HSE06 predicts that Cs4NaSnWO3F9 (space group R3m) has a computed least direct gap of 5.24 eV and a computed band gap with spin-orbit coupling of 5.24 eV.
HSE06 predicts that HfMgPtZn (space group F-43m) has a computed least direct gap of 1.14 eV and a computed band gap with spin-orbit coupling of 0.59 eV.
HSE06 predicts that bismuth trioxide (Bi2O3) (space group Pnma) has a computed least direct gap of 3.85 eV. In the lab, Bi2O3 (β, tetragonal, P-421c) shows a band gap of 2.58 eV.
r2SCAN predicts that In3O7Sb (space group P-1) has a computed least direct gap of 1.65 eV.
HSEsol gives F6KNaRbTl (space group P2_1) a computed least direct gap of 5.82 eV, a computed band gap with spin-orbit coupling of 5.69 eV, a density of 4.34 g/cm³ and an energy above competing phases of 42 meV/atom.
HSE06 predicts that HfTa2O7 (space group Ima2) has a computed least direct gap of 4.56 eV.
HSE06 gives Mg3Si4O10(O2) (space group P-1) a computed least direct gap of 5.65 eV.
HSE06 gives Na3TlF6 (space group P21/c) a computed least direct gap of 5.60 eV.